With HSE06@PBE, we obtain for a neutral vacant O site (Va_O) (site 2 of 4) in HfSnGe₂O₈ in Cmm2 (24-atom supercell) a calculated maximum gap around the Fermi energy of 2.067 eV and a calculated energy separation between the highest filled and lowest empty states of 2.067 eV.